Simulation summary

At the r²SCAN level, La3Zn2Ga (Cmmm, #65) (remark: metallic, and in good metals electrons carry most of the heat) shows a bulk over shear modulus of 2.07, a longitudinal sound speed of 3.55 km/s, a transverse sound speed of 1.92 km/s, a mean sound speed of 2.14 km/s, a Debye temperature of 214 K and a minimum lattice thermal conductivity of 0.46 W/(m K).
At the r²SCAN level, Sc4MgZnAl2 (R-3m) (remark: metallic, and in good metals electrons carry most of the heat) shows a bulk over shear modulus of 1.49, a longitudinal sound speed of 6.45 km/s, a transverse sound speed of 3.84 km/s, a mean sound speed of 4.25 km/s, a Debye temperature of 467 K and a minimum lattice thermal conductivity of 1.1 W/(m K).
According to r2SCAN+U, Ga2V3O8 (C2/c) has a bulk over shear modulus of 2.39, a longitudinal sound speed of 7.27 km/s, a transverse sound speed of 3.77 km/s, a mean sound speed of 4.21 km/s, a Debye temperature of 568 K and a minimum lattice thermal conductivity of 1.7 W/(m K).
At the r²SCAN level, Y2Pd3CuGe4 (P-4m2, #115) (remark: metallic, and in good metals electrons carry most of the heat) shows a bulk over shear modulus of 3.85, a longitudinal sound speed of 4.56 km/s, a transverse sound speed of 2.00 km/s, a mean sound speed of 2.26 km/s, a Debye temperature of 257 K and a minimum lattice thermal conductivity of 0.69 W/(m K).
According to r2SCAN+U, Rb3CrF7 (P4/mbm, #127) has a bulk over shear modulus of 2.16, a longitudinal sound speed of 3.54 km/s, a transverse sound speed of 1.89 km/s, a mean sound speed of 2.11 km/s, a Debye temperature of 244 K and a minimum lattice thermal conductivity of 0.61 W/(m K).
According to r²SCAN, TiTaMnRu (F-43m, #216) (remark: metallic, and in good metals electrons carry most of the heat) has a bulk over shear modulus of 2.04, a longitudinal sound speed of 5.98 km/s, a transverse sound speed of 3.26 km/s, a mean sound speed of 3.64 km/s, a Debye temperature of 445 K and a minimum lattice thermal conductivity of 1.2 W/(m K).
At the r²SCAN level, Ca2PtZn6 (P-3m1) (remark: metallic, and in good metals electrons carry most of the heat) shows a bulk over shear modulus of 3.84, a longitudinal sound speed of 3.83 km/s, a transverse sound speed of 1.68 km/s, a mean sound speed of 1.90 km/s, a Debye temperature of 216 K and a minimum lattice thermal conductivity of 0.59 W/(m K).
According to r²SCAN, Cu2TiS3 (C2/m, #12) has a bulk over shear modulus of 2.16, a longitudinal sound speed of 4.92 km/s, a transverse sound speed of 2.63 km/s, a mean sound speed of 2.94 km/s, a Debye temperature of 339 K and a minimum lattice thermal conductivity of 0.85 W/(m K).